Simulation summary

Within MACE-MPA-0 (machine-learned potential), a neutral interstitial Ar atom (Ar$_{\mathrm{i}}$) in cubic antiperovskite rubidium auride oxide (40-atom cell, chemical potentials of the pure elements) is found to have a formation enthalpy of 0.17 eV.

Substitutional Na on the Ge site (NaGe) in germanium disulfide (GeS$_2$) [I$\bar{4}$2d] (1/10 substitution) was studied in r2SCAN0, where its calculated largest energy gap near the Fermi level equals 2.698 eV, its calculated occupied-unoccupied gap equals 2.698 eV, its total spin moment per cell equals 1 Bohr magnetons and its maximum local spin moment equals 0.356 Bohr magnetons. Experiment gives undoped GeS2 (amorphous) an optical gap of 3.2 eV (298 K, approximate).

Within HSE06, a slab cut parallel to the (001) plane of LaCa$_4$Se$_5$ (roughly 15 Å in thickness, a {100} face of the cubic parent, outermost calcium substituted with magnesium) is found to have a WF of 3.56 eV.

In4Hf3O12 [P1] was studied in MVS, where its electron effective mass equals 0.35 m_e.